With DD-RSH-CAM, we obtain for Co at an interstitial site (Co_i) in rutile TiO2 (remark: a lower state may be missing; a charge may not be stable; a further charge may be stable; this method missed its lab check) a highest stable charge of 4 e.
Calculations on Mo on Y's site in YAG (Y3Al5O12) [Ia-3d] with DD-RSH-CAM yield a highest stable charge of 3 e and a lowest stable charge of -1 e.
With r2SCAN with HSE06 band edges, we obtain for a Mo dopant on a Si site (Mo_Si) in 4H-SiC (2a site, CN = 4 (C), d_avg = 1.88 Å) a highest stable charge of 2 e and a lowest stable charge of 0.00 e.
With DD-RSH-CAM, we obtain for Al at an interstitial site (Al_i) in ferroelectric orthorhombic HfO2 (remark: a lower state may be missing; a further charge may be stable; this method missed its lab check) a highest stable charge of 3 e and a lowest stable charge of -1 e.
With DD-RSH-CAM, we obtain for a Ti dopant on a Be site (Ti_Be) in wurtzite BeO [P6_3mc] (remark: a further charge may be stable; this method missed its lab check) a highest stable charge of 2 e and a lowest stable charge of -4 e.
With DD-RSH-CAM, we obtain for a Ga dopant on a Mo site (Ga_Mo) in molybdenite (MoS2) [P6_3/mmc] (remark: this method missed its lab check) a highest stable charge of 0.00 e.
Calculations on H at an interstitial site (H_i) in h-BN [P6_3/mmc] with DD-RSH-CAM (remark: this method missed its lab check) yield a highest stable charge of 1 e and a lowest stable charge of -1 e.
Calculations on Pt at an interstitial site (Pt_i) in beta-Ga2O3 with HSE (remark: a lower state may be missing; a further charge may be stable; this method missed its lab check) yield a highest stable charge of 4 e and a lowest stable charge of 0.00 e.
With DD-RSH-CAM, we obtain for an Al dopant on a Zn site (Al_Zn) in ZnInGaO4 [R3m] (remark: a further charge may be stable; this method missed its lab check) a highest stable charge of 1 e and a lowest stable charge of 0.00 e.
Calculations on Au at an interstitial site (Au_i) in romarchite (SnO) with r2SCAN+rVV10 with HSE06 band edges (remark: a lower state may be missing; a further charge may be stable; this method missed its lab check) yield a highest stable charge of 1 e and a lowest stable charge of 0.00 e.
With r2SCAN with HSE06 band edges, we obtain for an Ir dopant on a Ga site (Ir_Ga) in hexagonal GaN a highest stable charge of 2 e and a lowest stable charge of -1 e.
With r2SCAN with HSE06 band edges, we obtain for a P dopant on a Zr site (P_Zr) in t-ZrO2 (remark: this method missed its lab check) a highest stable charge of 1 e and a lowest stable charge of -1 e.
Calculations on a Se dopant on a Si site (Se_Si) in β-MoSi2 [P6_222] with r2SCAN with HSE06 band edges (remark: a charge may not be stable; this method missed its lab check) yield a highest stable charge of 2 e.
Calculations on a Ta dopant on a Hf site (Ta_Hf) in ordered Hf0.5Zr0.5O2 [Cmmm] with DD-RSH-CAM (remark: a further charge may be stable; this method missed its lab check) yield a highest stable charge of 1 e.
Calculations on Mn on Si's site in GeSi3 [P-4m2] (an ordered alloy, on the 2g site with 2 Si + 2 Ge neighbours at a mean 2.38 Å) with DD-RSH-CAM (remark: a charge may not be stable; this method missed its lab check) yield a highest stable charge of 1 e.
Calculations on interstitial C in wurtzite CdSe [P63mc] with DD-RSH-CAM (remark: a lower state may be missing; a charge may not be stable; a further charge may be stable; this method missed its lab check) yield a highest stable charge of 4 e.
Calculations on As on O's site in ferroelectric LiTaO3 [R3c] with DD-RSH-CAM (remark: a further charge may be stable; this method missed its lab check) yield a highest stable charge of 3 e and a lowest stable charge of -1 e.
With DD-RSH-CAM, we obtain for Sn on In's site in zinc-blende InP [F-43m] (remark: this method missed its lab check) a highest stable charge of 1 e and a lowest stable charge of 0.00 e.
With HSE, we obtain for an Al dopant on a Si site (Al_Si) in zinc blende Ge0.5Si0.5 (remark: not checked against measurements) a highest stable charge of 0.00 e and a lowest stable charge of -1 e.
Calculations on a K dopant on a W site (K_W) in 2H-WS2 [P6_3/mmc] with r2SCAN+rVV10 with HSE06 band edges yield a highest stable charge of 0.00 e.
With DD-RSH-CAM, we obtain for Si at an interstitial site (Si_i) in B3 AlP (remark: a lower state may be missing; the guest may have taken a host atom's site; this method missed its lab check) a highest stable charge of 4 e.
With DD-RSH-CAM, we obtain for Au at an interstitial site (Au_i) in β-Si3N4 [P6_3/m] (remark: a lower state may be missing; a charge may not be stable; the carriers may be the host's own; this method missed its lab check) a highest stable charge of 2 e.
Calculations on Cu at an interstitial site (Cu_i) in zinc blende GaP with HSE (remark: a lower state may be missing; this method missed its lab check) yield a highest stable charge of 1 e and a lowest stable charge of 0.00 e.
With r2SCAN with HSE06 band edges, we obtain for a H dopant on an O site (H_O) in wurtzite ZnO (remark: this method missed its lab check) a highest stable charge of 1 e and a lowest stable charge of 0.00 e.